Calculated properties

Ti₄N₃ [R3̄m]; MEAM (force field) (remark: doubtful: the cell is unstable against strain in DFT); bulk modulus: 215 GPa
Hg₂Zn₂Cd₂S₅Te [P1]; HSE06 hybrid DFT; density: 5.760 g/cm³; mean distance to the nearest neighbour: 2.464 Å; lattice constant a: 6.769 Å; lattice constant b: 7.123 Å; lattice constant c: 7.190 Å; mean distance from Zn to its 4 nearest neighbours: 2.439 Å